Computed values

Calculations on CaPt2 (space group P63/mmc) with OFR2 yield a DOS near EF (about ±0.4 eV) of 0.548 states/eV per atom.
Calculations on La2PoTe (space group P4/mmm) with PBEsol yield a bulk modulus of 58 GPa.
With WC, we obtain for InLa2Zn2 (space group P4/mbm) a DOS near EF (about ±0.4 eV) of 0.846 states/eV per atom.
Calculations on AlGa3Mg2Pd10 (space group Amm2) with PET-OMat-S (machine-learned potential) yield a G_Hill of 47.15 GPa, a VRH Young's modulus of 126.1 GPa, an ω_max(Γ) of the simulation cell of 297.2 cm-1, a ΔH_mix relative to MgPd5Al2 (I4/mmm) and MgPd5Ga2 (I4/mmm) of -0.097 meV atom⁻¹, a νH of 0.337 and a vL (polycrystal) of 4.571 km/s.
Calculations on a Co atom occupying a Ru lattice site in Al4CuRu (space group I4/mmm) (1 out of 4) with r²SCAN yield a DOS near EF (about ±0.4 eV) of 0.437 states/eV per atom.
With PBEsol, we obtain for the NbSi6TaW(110) surface (space group Fmm2) (film thickness 8.0 Å) a work function of 4.79 eV.
With PBEsol, we obtain for AuNiPdTi (space group I-4m2) a DOS near EF (about ±0.2 eV) of 0.397 states/eV per atom, a ⟨vF⟩ of 4.445 10⁵ m/s, a G_Hill of 76.37 GPa, a VRH Young's modulus of 203.3 GPa, an elastic tensor component C11 of 252.3 GPa and an elastic tensor component C12 of 187.3 GPa.
Calculations on the (11-20) surface of MgZn3S3Se (space group P3m1) (3.9 Å film) with HSE06 yield a calculated Eg of 4.09 eV.
With r²SCAN, we obtain for Ag substituting for Mo in TiV2Mo (space group F-43m) (25% Ag) a DOS near EF (about ±0.4 eV) of 1.308 states/eV per atom.
With r²SCAN, we obtain for a neutral Mn antisite on the Te site (next to 2 Mn and 1 Ti) in a sheet of MnTe6Ti2 (27 atoms per supercell, pure elements as reference) (remark: doubtful: it includes the strain energy of another functional's geometry) an E_f of 2.21 eV.
With SevenNet-0 (machine-learned potential), we obtain for Ru4Ta3Ti (space group Im-3m) a bulk modulus of 242 GPa.
With HSE06, we obtain for a Te atom occupying a Cl lattice site in Cl6Cs2RhTl (space group Fm-3m) (1 out of 24) a calculated max. energy gap near EF of 1.267 eV, a calculated energy separation between the highest filled and lowest empty states of 1.267 eV, a total spin magnetic moment of the cell of 1 μB and a maximum site-projected spin moment of 0.551 μB.
With EAM (force field), we obtain for Ag2Cu5 (space group R-3m) a G_Hill of 48.17 GPa, a VRH Young's modulus of 130.0 GPa, an elastic tensor component C11 of 246.6 GPa, an elastic tensor component C12 of 119.2 GPa, an elastic tensor component C13 of 91.81 GPa and an elastic tensor component C33 of 207.9 GPa.
Calculations on a neutral Si antisite on the Sn site in Si3Sn (space group Pmmn) (simulation box of 32 atoms) with PBEsol yield a calculated max. energy gap near EF of 0.260 eV and a calculated energy separation between the highest filled and lowest empty states of 0.260 eV.
Calculations on the (100) surface of Zr2BN (space group Cmcm) (8.3 Å film) with HISS yield a calculated Eg of 0.00 eV.
With r²SCAN, we obtain for a neutral La-site vacancy in BaLaTe2 (space group P4/mmm) (32 atoms per supercell, pure elements as reference) an E_f of 1.45 eV.
With r2SCAN+rVV10, we obtain for the Cr2O6Re(101) surface (space group P4_2/mnm) (film thickness 8.0 Å) an electron affinity χ of 4.17 eV.
With HISS, we obtain for Al3CuRh2 (space group P2/m) a volume of 13.1 A^3/atom.
With r2SCAN+D3(BJ), we obtain for theta-Al2Cu a DOS near EF (about ±0.4 eV) of 0.315 states/eV per atom.
With N12, we obtain for the CuIn2Ni2(10-10) surface (space group P-3m1) (film thickness 3.6 Å) a work function of 3.72 eV.
With PBEsol+DMFT, we obtain for Nb4O5 (space group P42/nmc) a largest local d moment surviving at long times in the paramagnet of 0.072 μB and a highest instantaneous on-site magnetic moment of the d electrons of 1.577 μB.
With r²SCAN, we obtain for the La4N2O(11-20) surface (space group R-3m) (film thickness 3.6 Å) a γ_surf of 0.57 J m-2.
Calculations on a N atom occupying a S lattice site in a sheet of NiSSe (12.5% N doping) with r²SCAN yield a DOS near EF (about ±0.4 eV) of 0.491 states/eV per atom.
Calculations on CrZn4 (space group I4/m) with PBEsol (remark: without LO-TO splitting) yield a top zone-centre optical mode of 213 cm-1.